Calculated properties

- amorphous SiO2 with 4.1 OH/nm², bis(ethylcyclopentadienyl)ruthenium adsorbed on a full inhibitor layer of (tert-butyl)(dimethylamino)dimethylsilane (bound by SiMe2(tBu)(NMe2) + H* → SiC6H15* + C2H7N; 2.1 per nm²), less one molecule per cell,, 1.45 nm² cell: r²SCAN+rVV10 (remark: not checked against measurements; one patch of a glass that a learned potential made; the slab has a lower form) molecular adsorption energy (negative if bound) -0.90 eV
- bare TiN(100), tricarbonyl(trimethylenemethane)ruthenium adsorbed on a full inhibitor layer of pentanenitrile (bound by BuCN → C5H8N* + ½ H2; 2.8 per nm²), 1.78 nm² cell: rev-vdW-DF2//r²SCAN+rVV10 (remark: not checked against measurements; its electronic state is in doubt) molecular adsorption energy (negative if bound) -0.68 eV